Calculated properties

Calculations on interstitial F in Ti2N in P42/mnm (under 1 bar each of HF and H2, if no compound forms) with PBEsol on rescaled r²SCAN geometries (remark: not checked against measurements) yield a log10 of the equilibrium concentration of dissolved F in atoms per host atom at 100 °C of -7.8, a log10 of the equilibrium concentration of dissolved F in atoms per host atom at 400 °C of -6.3 and a log10 of the equilibrium concentration of dissolved F in atoms per host atom at 800 °C of -5.5.